Simulation summary

Q: What does r2SCAN give for monoclinic YbAg₃P₂S₈ (C2/c, no. 15)?
A: The sizes of spin moments (with spin-orbit coupling, Yb) is 0.51 μB.

Task: estimate the r2SCAN+rVV10 result for monoclinic Rb₂KNpSe₄ (P2/m, no. 10).
Answer: sizes of spin moments (with spin-orbit coupling, Np) 2.44 μB and sizes of spin moments (with spin-orbit coupling, Se) 0.12 μB